First-principles data

Compound; Space group; Case; Functional; Remark; Electron effective mass [m_0]
orthorhombic sodium tetrabromogallate; Cmcm, orthorhombic; -; PBE+D3(BJ); -; 0.54
NaTlO; P63mc; +1% biaxial strain in the (0001) plane, other dimensions held; PBEsol; -; 0.26
WMoO6; P4cc; -; PBE; doubtful; 0.24
orthorhombic Al6P2AsSb3; Pmm2, orthorhombic; -; PBE+D4; -; 0.27